Calculated properties

Calculations on Nb4Ru2Mo3 (P-3m1, #164) with MACE-MPA-0 (machine-learned potential) yield an E_f of -0.16 eV atom⁻¹.
With PET-OMat-S (machine-learned potential), we obtain for ordered InP0.75Sb0.25 (R3m, #160) a single-crystal elastic constant C44 of 11.29 GPa, a Hill-averaged Poisson ratio of 0.331, an estimated Vickers hardness (empirical correlation) of 2.860 GPa, a longitudinal acoustic velocity (polycrystalline average) of 3.923 km s⁻¹, an isotropic aggregate VS of 1.974 km s⁻¹ and a Debye characteristic temperature from elastic data of 215.0 K.
With r²SCAN+rVV10, we obtain for cubic perovskite strontium metasilicate (uniaxial strain ε = -1.5% along [110]) a strain energy per atom of 3.224 meV per atom and a uniaxial tensile stress (negative in compression) of -6.667 GPa.
With AM05, we obtain for RbBeCl3 (Cmc21) a calculated band gap of 5.43 eV.
With r²SCAN, we obtain for Cs2Rb2AuBr3 (Cmmm, #65) a highest Gamma-point phonon wavenumber of the calculated cell of 89.98 cm^-1 and an enthalpy of mixing ΔH_mix from the Cmmm end members Cs4AuBr3 and Rb4AuBr3 of 9.434 meV per atom.
With r²SCAN, we obtain for ScPt2Cd (I-4m2, #119) an E_f of -0.90 eV atom⁻¹.
Calculations on ordered In0.25Al0.75P0.25Sb0.75 (R3m, #160) with r²SCAN yield a hole effective mass mh* harmonically averaged over directions of 0.212 mₑ and a highest Gamma-point phonon wavenumber of the calculated cell of 357.6 cm^-1.
Calculations on NbBSe (R-3m, #166) with rev-vdW-DF2 (remark: doubtful: it includes the strain energy of another functional's geometry) yield an E_f of -0.83 eV atom⁻¹.
Calculations on InAl3BiAs3 (Pm, #6) with r²SCAN yield a calculated density of 4.967 g/cm³, a mean nearest-neighbor separation of 2.512 Å, an a of 6.920 Å, a cell length b of 4.187 Å, a unit-cell parameter c of 7.263 Å and an interaxial angle β in the conventional cell of 90.02 deg.
With rVV10, we obtain for cinnabar-type mercuric selenide (P3_221, #154) (under biaxial strain of +3% in the (11-20) plane) a strain energy per atom of 7.390 meV per atom and a mean biaxial stress (tension positive) of 1.343 GPa.
With HSE, we obtain for B2 PdCu (Pm-3m, #221) (under biaxial strain of -1% in the (111) plane) (remark: without LO-TO splitting) a top zone-centre optical mode of 219 cm^-1.
With HISS+SOC, we obtain for Ti3Mn3IrRh2Sn3 (Imm2, #44) (remark: doubtful) a conduction-band effective mass of 2.31 mₑ.